alpha-Al$_2$O$_3$, Zr$_{Al}$–Si$_{Al}$ pair, charge +1, spin 1/2, about C1 symmetry, nucleus: Al with 6 O at 1.84 to 1.98 Å, 3.57 Å from the atom with the most spin | r²SCAN on HSE06 geometries (remark: this charge is never the stable one; the sign means little, as η is near 1) | aluminum-27 nuclear quadrupole coupling eQV_zz/h -2.50 MHz
wurtzite AlN (space group P63mc), B on Al's site next to S on N's site, charge 0, spin 1/2, about Cs symmetry, nucleus: Al with 4 N at 1.90 to 1.93 Å, 3.12 Å from the atom with the most spin, mean of 2 alike | HSE06 (remark: this charge is never the stable one; the sign means little, as η is near 1) | aluminum-27 nuclear quadrupole coupling eQV_zz/h -1.51 MHz | EFG asymmetry parameter η 0.98
C-type Y$_2$O$_3$, Al$_{Y}$–Al$_{Y}$ pair, charge +1, spin 1/2, on the Y site with 6 O at a mean 2.28 Å and the Y site with 6 O at a mean 2.28 Å, about C1 symmetry, nucleus: Al with 5 O at 1.85 to 1.97 Å, part of the defect, 1.97 Å from the atom with the most spin | PBEsol on HSE06 geometries (remark: a lower, rearranged state exists) | aluminum-27 nuclear quadrupole coupling eQV_zz/h 2.88 MHz | Voronoi atomic spin population ρ -0.008 electrons